First-principles data

Compound & Space group & System & Method & Remark & Result \\
\hline
Zr4MnBi2 & I4/mcm & - & r²SCAN & - & cell volume per atom 23.9 Å³/atom \\
triclinic SnSr4N4 & #2 & - & r2SCAN+rVV10 & - & shear modulus 34 GPa; E-modulus 88 GPa \\
orthorhombic AgCaLi2(101) slab & #52 & - & r²SCAN & - & adsorption energy of intact NH3 (r²SCAN) -0.83 eV \\
orthorhombic SnMgAsP(103) slab & #24 & - & r2SCAN+rVV10 & may be polar & specific surface energy 0.92 J m⁻² \\
tetragonal Sn2CdBeP4 & #82 & - & evGW0 & - & computed band gap 1.72 eV \\
Ca2Nb2O7 & P21 & Si on Nb's site & the study of a defect (r2SCAN, along one configuration coordinate) & - & defect emission linewidth (FWHM) at T = 300 K 0.79 eV; Huang-Rhys factor of the defect 30.3 \\
ZrNiAl-type SnPdLa(20-21) slab & - & - & r²SCAN & - & specific surface energy 1.03 J m⁻² \\
orthorhombic Mg2BaSi2O7 & #63 & - & r²SCAN & - & formation enthalpy -3.14 eV/atom \\
trigonal Au2PdTe6 & #162 & - & r2SCAN+rVV10 & - & sliding energy barrier 20.20 meV Å⁻²; sliding barrier ΔE_slide (larger value if there are two inequivalent gaps) 20.20 meV Å⁻² \\
trigonal PdTe2 & #164 & metal: Li & r2SCAN+rVV10 & - & reductive stability limit versus lithium metal 1.62 V; Li capacity of the first reduction step 198 mAh/g \\
tetragonal SnBeCu2Se4 & #82 & - & r2SCAN+rVV10 & - & D_calc 5.57 g/cm^3; energy relative to the most stable decomposition products 19 meV per atom; crystal binding energy relative to isolated atoms 3.78 eV/atom \\
MgCdZn2Se4 & I-42m & interstitial Co & r2SCAN+rVV10 & - & relaxation volume of one Co interstitial 15.5 Å3; change in total magnetic moment of the cell on adding one Co atom 1.07 μB \\